1. ordered PbS$_{0.75}$Te$_{0.25}$ (C2/m), +0.75% uniaxial deformation along [100]: PBEsol (remark: doubtful) hole mass (harmonic mean over directions) 0.119 m_e
2. ordered In$_{0.2}$Ga$_{0.8}$P$_{0.4}$As$_{0.6}$ (Imm2): v2-sregTM hole mass (harmonic mean over directions) 0.338 m_e
3. cotunnite (PbCl$_2$), shear strain of +0.75% between the [010] and [100] directions: PBEsol hole mass (harmonic mean over directions) 1.655 m_e, energy relative to the unstrained cell 0.100 meV/atom, shear stress 0.166 GPa
4. RbOsF6 (R-3m): AM05 (remark: doubtful) hole mass (harmonic mean over directions) 7.014 m_e